DFT results

CuSn2ZrN [P4/mmm, No. 123] by r²SCAN (remark: without LO-TO splitting) → highest zone-center phonon frequency 476 cm⁻¹
HfTeH2 [Pmn2_1, No. 31] by TPSS → computed band gap 0.00 eV